Relaxed structures from a DFT study of the reaction CH3OH* → CH3* + OH* on Mo(110) precovered with 1.7 PhEt per nm²

They can include metastable forms and reference structures, such as a clean host or a free molecule. Learned potentials proposed many of the starting structures, and made any amorphous part.

A slab (C24H30Mo100), relaxed in rev-vdW-DF2 with the first 50 atoms held:
154
Lattice="13.6343 0 0 -4.5448 12.8545 0 0 0 25" pbc="T T F"
Mo 0 0 6
Mo 2.727 0 6
Mo 5.454 0 6
Mo 8.181 0 6
Mo 10.907 0 6
Mo -0.909 2.571 6
Mo 1.818 2.571 6
Mo 4.545 2.571 6
Mo 7.272 2.571 6
Mo 9.998 2.571 6
Mo -1.818 5.142 6
Mo 0.909 5.142 6
Mo 3.636 5.142 6
Mo 6.363 5.142 6
Mo 9.089 5.142 6
Mo -2.727 7.713 6
Mo 0 7.713 6
Mo 2.727 7.713 6
Mo 5.454 7.713 6
Mo 8.181 7.713 6
Mo -3.636 10.284 6
Mo -0.909 10.284 6
Mo 1.818 10.284 6
Mo 4.545 10.284 6
Mo 7.272 10.284 6
Mo 0.909 1.286 8.226
Mo 3.636 1.286 8.226
Mo 6.363 1.286 8.226
Mo 9.089 1.286 8.226
Mo 11.816 1.286 8.226
Mo 0 3.856 8.226
Mo 2.727 3.856 8.226
Mo 5.454 3.856 8.226
Mo 8.181 3.856 8.226
Mo 10.907 3.856 8.226
Mo -0.909 6.427 8.226
Mo 1.818 6.427 8.226
Mo 4.545 6.427 8.226
Mo 7.272 6.427 8.226
Mo 9.999 6.427 8.226
Mo -1.818 8.998 8.226
Mo 0.909 8.998 8.226
Mo 3.636 8.998 8.226
Mo 6.363 8.998 8.226
Mo 9.089 8.998 8.226
Mo -2.727 11.569 8.226
Mo 0 11.569 8.226
Mo 2.727 11.569 8.226
Mo 5.454 11.569 8.226
Mo 8.181 11.569 8.226
Mo 0.003 0.001 10.447
Mo 5.468 0.002 10.439
Mo 1.815 2.554 10.444
Mo 9.99 2.57 10.441
Mo 3.646 5.139 10.431
Mo 9.106 5.136 10.448
Mo -0.022 7.722 10.444
Mo 5.465 7.715 10.429
Mo 10.898 7.716 10.448
Mo -0.903 10.275 10.435
Mo 1.807 10.301 10.438
Mo 7.28 10.284 10.439
Mo 4.527 2.568 10.463
Mo 7.258 2.574 10.469
Mo 12.719 2.575 10.468
Mo 0.922 5.132 10.458
Mo -1.808 5.151 10.457
Mo 6.361 5.152 10.467
Mo 2.725 7.721 10.47
Mo 8.169 7.708 10.476
Mo -3.634 10.285 10.485
Mo 4.555 10.266 10.462
Mo -1.798 12.845 10.477
Mo 3.644 12.842 10.45
Mo 6.372 12.847 10.467
Mo 3.621 8.981 12.541
Mo 0.918 1.293 12.573
Mo 3.663 1.288 12.585
Mo 6.378 1.274 12.572
Mo 9.097 1.296 12.594
Mo 11.797 1.331 12.568
Mo 8.226 3.833 12.601
Mo -0.017 3.852 12.586
Mo 10.903 3.858 12.615
Mo -0.897 6.407 12.584
Mo 1.776 6.413 12.564
Mo 7.309 6.364 12.564
Mo 10.009 6.411 12.586
Mo -2.729 11.607 12.573
Mo 2.732 11.558 12.588
Mo 5.431 11.584 12.644
Mo 5.485 3.836 12.75
Mo 2.74 3.863 12.698
Mo 4.559 6.404 12.656
Mo -1.777 8.997 12.703
Mo 0.959 8.978 12.725
Mo 6.357 8.984 12.693
Mo 9.094 8.975 12.651
Mo 0.005 11.561 12.696
Mo 8.177 11.588 12.735
C 2.878 5.563 14.584
C -1.497 10.747 14.586
C 3.966 3.375 14.833
H 1.972 6.162 14.841
C 4.149 6.248 14.844
C 7.857 8.997 14.764
C 8.662 10.219 14.765
C 5.793 10.356 14.767
C 0.959 10.59 14.754
C 6.598 11.572 14.765
C 5.272 4.009 14.939
C 2.734 4.131 14.873
C 5.339 5.456 14.891
C -0.442 8.53 14.9
C 0.872 9.134 14.906
C 6.426 9.071 14.912
C -1.635 9.316 14.883
H -2.372 11.37 14.868
C -0.22 11.432 14.857
C 8.036 11.518 14.943
H 8.333 8.078 15.122
H 4.757 10.436 15.111
H 1.906 11.044 15.093
H 6.117 12.489 15.124
H 3.913 2.339 15.181
H 6.269 5.918 15.242
H -0.519 7.491 15.242
H 9.664 10.138 15.184
H 0.635 4.097 15.344
H 4.129 7.234 15.315
H 6.087 3.462 15.418
H 5.9 8.267 15.425
H 1.688 8.608 15.408
H -2.52 8.92 15.384
H 3.473 0.415 15.516
H 1.458 2.545 15.547
H 12.772 0.689 15.608
H -3.882 12.666 15.556
H 5.244 0.343 15.666
C 1.575 3.632 15.707
C -0.228 12.611 15.8
C 8.686 12.562 15.827
C 1.755 3.928 17.202
C -0.387 12.191 17.268
C 8.553 12.236 17.32
H 1.845 5.01 17.383
H -1.322 11.627 17.416
H 2.667 3.446 17.59
H 9.037 11.277 17.56
H 0.447 11.548 17.586
H 7.495 12.163 17.615
H 0.897 3.557 17.783
H 4.133 0.216 17.929
H 13.57 0.164 17.934
